DFT results

When rhombohedral AgCuSc₂Te₄ (space group R3m, No. 160) (temperature: 300) is calculated with DFT-r2SCAN, the highest principal lattice thermal conductivity (LTC) at room temperature from an r2SCAN phonon BTE calculation is 1.63 W m⁻¹ K⁻¹, the average lattice thermal conductivity κL at room temperature without isotope scattering (Boltzmann transport equation, r2SCAN) is 1.44 W m⁻¹ K⁻¹, the fractional four-phonon contribution to the inverse lifetime of heat-carrying phonons at room temperature from Boltzmann transport theory at the r2SCAN level is 18.5 %, the r2SCAN BTE mean free path Λ50 at 50% thermal conductivity accumulation at room temperature is 35.9 nm, the lattice thermal conductivity κa at room temperature from r2SCAN BTE calculations is 1.63 W m⁻¹ K⁻¹ and the κL along b at room temperature (r2SCAN, phonon BTE) is 1.63 W m⁻¹ K⁻¹. When monoclinic Li₆C₃Cl₂ (space group P2₁/c, No. 14) is calculated with DFT-r2SCAN, the highest principal lattice thermal conductivity (LTC) at room temperature from an r2SCAN phonon BTE calculation is 2.03 W m⁻¹ K⁻¹. When tetragonal Zn₂BiSb₃ (space group P4₁, No. 76) (temperature: 300) is calculated with r²SCAN+rVV10, the highest principal lattice thermal conductivity (LTC) at room temperature from an r2SCAN phonon BTE calculation is 4.64 W m⁻¹ K⁻¹, the average lattice thermal conductivity κL at room temperature without isotope scattering (Boltzmann transport equation, r2SCAN) is 4.31 W m⁻¹ K⁻¹, the fractional four-phonon contribution to the inverse lifetime of heat-carrying phonons at room temperature from Boltzmann transport theory at the r2SCAN level is 9.8 %, the r2SCAN BTE mean free path Λ50 at 50% thermal conductivity accumulation at room temperature is 205.5 nm, the lattice thermal conductivity κa at room temperature from r2SCAN BTE calculations is 4.64 W m⁻¹ K⁻¹ and the κL along b at room temperature (r2SCAN, phonon BTE) is 4.64 W m⁻¹ K⁻¹. When orthorhombic BeGe₂O₅ (space group Pnnm, No. 58) (temperature: 300) is calculated with DFT-r2SCAN, the highest principal lattice thermal conductivity (LTC) at room temperature from an r2SCAN phonon BTE calculation is 20.86 W m⁻¹ K⁻¹, the average lattice thermal conductivity κL at room temperature without isotope scattering (Boltzmann transport equation, r2SCAN) is 18.66 W m⁻¹ K⁻¹, the fractional four-phonon contribution to the inverse lifetime of heat-carrying phonons at room temperature from Boltzmann transport theory at the r2SCAN level is 5.9 %, the r2SCAN BTE mean free path Λ50 at 50% thermal conductivity accumulation at room temperature is 109.8 nm, the lattice thermal conductivity κa at room temperature from r2SCAN BTE calculations is 14.98 W m⁻¹ K⁻¹ and the κL along b at room temperature (r2SCAN, phonon BTE) is 18.49 W m⁻¹ K⁻¹.